| Compound | Theory | Remark | Binding energy (positive if they attract) (between neutral defects) [eV] |
|---|---|---|---|
| Mo-site Co paired with a neighbouring S vacancy in free-standing ML 2H-MoS2 | HSE06 | not checked against measurements | 1.85 |
| W-site Nb paired with a neighbouring Se vacancy in free-standing ML 2H-WSe2 | r2SCAN+rVV10 | not checked against measurements | 0.07 |